{"compound": "C6H5FeO5S", "space_group": "C2/c", "method": "r2SCAN+rVV10", "energy above hull (E_hull) [meV/atom]": 260, "E_coh per atom [eV atom⁻¹]": 5.01, "volumetric mass density [g/cm^3]": 1.92}
{"compound": "RuRhPdPt", "space_group": "P4mm", "method": "r²SCAN", "computed band-gap energy [eV]": 0.00}
{"compound": "MgInAlS4", "space_group": "Imma", "method": "HSE", "computed minimum vertical gap between the valence and conduction bands [eV]": 2.07, "computed E_g (with SOC) [eV]": 2.07}
{"compound": "Ag7Al3", "space_group": "C2/m", "method": "r²SCAN", "lightness (L*)": 85, "CIELAB a* (+ red, − green)": 2, "b* (CIELAB color)": 0.00, "chroma (C*_ab)": 2}
{"compound": "C24H16Cl4Cu2FeN8", "space_group": "P-1", "method": "r2SCAN+rVV10", "bandgap pressure coefficient α_P [meV/GPa]": -11.0, "computed volumetric deformation potential of the energy gap [eV]": 0.19, "computed derivative of the smallest direct gap with respect to ln V [eV]": -0.11, "bulk modulus under hydrostatic loading [GPa]": 17.0}
{"compound": "Li4PbTiO6", "space_group": "C2", "method": "r²SCAN", "lead electric field gradient (V_zz) [×10²¹ V/m²]": 7.43, "EFG asymmetry (Pb)": 0.44, "titanium electric field gradient (V_zz) [×10²¹ V/m²]": 0.49, "EFG asymmetry (Ti)": 0.86, "magnitude of the Ti quadrupole coupling constant [MHz]": 2.92, "highest nuclear quadrupole resonance frequency of titanium [MHz]": 0.577}
{"compound": "NaOsF6", "space_group": "Fm-3m", "method": "r2SCAN shifted to the HSE06 gap", "long-wavelength refractive index": 1.46, "optical permittivity ε_opt": 2.14, "n(589 nm)": 1.48, "V_d": 37, "E_onset (direct absorption, α = 1/μm) [eV]": 3.83, "computed absorption threshold measured from the band-gap energy [eV]": 0.17}
{"compound": "Zn2GaAsO6", "space_group": "C2/c", "method": "r²SCAN", "mean net atomic charge of Zn from Bader analysis [e]": 1.36, "mean net atomic charge of Ga from Bader analysis [e]": 2.00, "mean net atomic charge of As from Bader analysis [e]": 2.86, "mean net atomic charge of O from Bader analysis [e]": -1.26}
{"compound": "Ca2Au2In", "space_group": "P4/mbm", "method": "r²SCAN", "interband contribution to ε_2 at 0.5 eV": 73, "interband contribution to ε_2 at 0.75 eV": 32, "interband contribution to ε_2 at 1 eV": 24, "interband contribution to ε_2 at 1.25 eV": 19, "interband contribution to ε_2 at 1.5 eV": 13, "interband contribution to ε_2 at 2 eV": 13}
{"compound": "CaZnVF6", "space_group": "P-31c", "method": "r2SCAN+U", "magnetisation μ_0M [T]": 0.29}
{"compound": "W3Ru", "space_group": "Pm-3n", "method": "r²SCAN", "elastic stiffness C11 [GPa]": 615, "elastic stiffness C12 [GPa]": 173, "elastic stiffness C44 [GPa]": 102}
{"compound": "Na4In3AsS8", "space_group": "R-3m", "method": "r2SCAN shifted to the HSE06 gap", "ordinary-ray index of refraction at a wavelength of 589 nm": 2.89, "real part of the refractive index for E ∥ c at 589 nm": 2.62}
{"compound": "Hf5PdSb3", "space_group": "P63/mcm", "method": "r²SCAN", "plasma frequency ω_p [eV]": 2.69, "RMS Fermi velocity [×10⁵ m/s]": 3.15, "resistivity–mean free path product (ρλ) [×10⁻¹⁶ Ω m²]": 24.0, "ħω_p,min [eV]": 1.99, "maximum Drude plasma frequency [eV]": 3.70, "resistivity scaling figure of merit ρλ for the best axis [×10⁻¹⁶ Ω m²]": 13.5}
{"compound": "CaAuIn5", "space_group": "P4/mmm", "method": "r²SCAN", "energy width ΔE of the hyperbolic window [eV]": 0.00, "absorptive part ε_2 of the interband dielectric function averaged from 800 to 2500 nm": 47}
{"compound": "Ti6In2CO", "space_group": "Fm-3m", "method": "r²SCAN", "reflectance (λ = 450 nm) [%]": 55, "reflectance (λ = 550 nm) [%]": 53, "reflectance (λ = 633 nm) [%]": 50, "reflectance (λ = 650 nm) [%]": 48}
{"compound": "VCo2Pt6", "space_group": "Fmmm", "method": "r²SCAN", "density of states at the Fermi energy including spin-orbit interaction [per eV per atom]": 0.61, "cohesive energy with SOC [eV atom⁻¹]": 5.30}